First-principles data

Formula, Symmetry, Case, Functional, DOS near E_F (about ±0.2 eV) [states/eV per atom], Largest on-site spin moment [μB]
TiCoNiGa, F-43m, "(110) surface, 8.2 Å film", AM05, 0.801, 0.002